Fe substituting for Bi in Y3Bi2S in P-3m1 (1 in 8) was studied in SOGGA, where its density of states within about 0.4 eV of the Fermi energy equals 0.485 states/eV per atom.
Within r2SCAN+D3(BJ), Zn2HgSe3 in P1 is found to have a mean atomic volume of 22.1 A^3/atom.
Within r²SCAN, ZrNH in P4/nmm is found to have a mean atomic volume of 11.7 A^3/atom.
CrPd6Ru2 in Immm was studied in MACE-MPA-0 (machine-learned potential), where its Hill shear modulus equals 72.21 GPa, its E_Hill equals 188.9 GPa, its ω_max(Γ) of the simulation cell equals 177.7 cm-1, its VRH Poisson's ratio equals 0.308, its aggregate compressional wave velocity V_P equals 4.847 km s⁻¹ and its v_t (polycrystal) equals 2.553 km s⁻¹.
Within HSE, an YCu4Zn2(100) slab in I4/mmm (film 15.9 angstroms in thickness) is found to have a density of states within about 0.2 eV of the Fermi energy of 0.336 states/eV per atom.
Within r²SCAN, a neutral La vacancy in LaRu2In2B in P4/mmm (24-atom cell, from the pure elements) is found to have an energy of formation of 3.21 eV.
The Co(B)^0 defect (site 2 of 2) in MgScCo4B4 in P4/mmm (40-atom cell, chemical potentials of the pure elements) was studied in HSE (remark: doubtful: it includes the strain energy of another functional's geometry), where its energy of formation equals 3.12 eV.
Ba2AgSbO6 in I4/m was studied in LDA, where its formation energy from the elements equals -2.11 eV per atom.
an ordered Ge2.5Si1.5C(100) slab in Imm2 (film 7.2 angstroms in thickness) was studied in r²SCAN, where its specific surface energy equals 1.14 J/m^2.
Sr2Pd4AuGa3 in P-4m2 was studied in HSE, where its formation energy from the elements equals -0.77 eV per atom.
Within HSE, Ba2ZnO3 in C2/c is found to have a calculated largest gap near E_F of 4.435 eV and a calculated energy of the lowest unoccupied state relative to the highest occupied state of 4.435 eV.
The V(As)^0 defect (7-fold site) in HfZrTiPdNi3As4 in P1 (33-atom cell, chemical potentials of the pure elements) was studied in r2SCAN+rVV10, where its energy of formation equals 4.02 eV.
Within GGA-PBEsol, the H(O) defect (site 2 of 4) in Ba4Ti3O10 in Fmm2 (on 1 of 20 sublattice sites) is found to have a ΔE_sub of 4.10 eV.
diamond cubic Si in Fd-3m was studied in HSE (remark: doubtful: the k-mesh, or the interpolation on it, may be too coarse), where its calculated largest gap near E_F equals 1.305 eV and its calculated energy of the lowest unoccupied state relative to the highest occupied state equals 1.305 eV. In experiments on it, the band gap is 1.12 eV (cubic, 298 K).
Within GGA-PBEsol, a Sr2NiCuP2(11-20) slab in P-6m2 (film 7.9 angstroms in thickness) is found to have a specific surface energy of 1.13 J/m^2.
a VSnO4(110) slab in I4_1md (film 6.9 angstroms in thickness) was studied in LDA (remark: doubtful: it includes the strain energy of another functional's geometry), where its specific surface energy equals 1.07 J/m^2.
La5Ir2 in C2/c was studied in r²SCAN, where its mean atomic volume equals 30.6 A^3/atom.
Within GGA-PBEsol, a neutral Ca-on-Ga antisite in BaCaPt2Ga2 in P-3m1 (24-atom cell, from the pure elements) is found to have an energy of formation of 0.93 eV.
The (100) surface of Ni2HfGe2 in I4/mmm (5.7 Å film) was studied in HSE, where its calculated band gap equals 0.00 eV.
MoOI3Cl in Cm was studied in LDA, where its mean atomic volume equals 25.5 A^3/atom.
Within r2SCAN+D3(BJ)-ATM, the V(Cu)^0 defect in Zr4CuC2N in R-3m (32-atom cell, chemical potentials of the pure elements) is found to have an energy of formation of 0.71 eV.
Within PBEsol+D3(BJ), SnGeS2Se2 in Cm is found to have a calculated band gap of 0.40 eV.
Within GGA-PBEsol, the Mn(Mg) defect in MgGd3O in R-3m (on 1 of 6 sublattice sites) is found to have a density of states within about 0.4 eV of the Fermi energy of 1.218 states/eV per atom, a spin polarization near E_F of -1.68 %, a total spin magnetic moment of the cell of 3.569 μB and a maximum site-projected spin moment of 6.973 μB.
The (111) surface of Mg6Ga2N in Fm-3m (19.8 Å film) was studied in HSE, where its density of states within about 0.2 eV of the Fermi energy equals 0.332 states/eV per atom.
Within r²SCAN, a neutral O interstitial in Cs2PbPdCl6 in Fm-3m (40-atom cell) is found to have a density of states within about 0.4 eV of the Fermi energy of 0.344 states/eV per atom.
a Cs3H2F(100) slab in I4/mmm (film 4.3 angstroms in thickness) was studied in GGA-PBEsol, where its E_vac − E_VBM equals 3.04 eV.
The (11-20) surface of PdAuCuSn2 in P3m1 (4.4 Å film) was studied in MACE-MPA-0 (machine-learned potential), where its specific surface energy equals 0.54 J/m^2.
The Co(Cu) defect in wurtzite-stannite copper zinc germanium sulfide (x_Co = 12.5%) was studied in AM05, where its total spin magnetic moment of the cell equals 2 μB and its maximum site-projected spin moment equals 1.806 μB.
BeCd3Se4 in P-43m was studied in HSE, where its aggregate compressional wave velocity V_P equals 3.969 km s⁻¹, its v_t (polycrystal) equals 2.010 km s⁻¹ and its Debye temperature (elastic) equals 228.0 K.
Within HSE12, LaBiO4 in C2/c is found to have a calculated band gap of 3.13 eV.
Within v2-sregTM, a SrRh2Al2(100) slab in P4/nmm (film 8.6 angstroms in thickness) is found to have a calculated band gap of 0.00 eV.
Within HSE, the Cd(Al) defect in YAlGe in I4/mmm (on 1 of 10 sublattice sites) is found to have a density of states within about 0.4 eV of the Fermi energy of 0.339 states/eV per atom.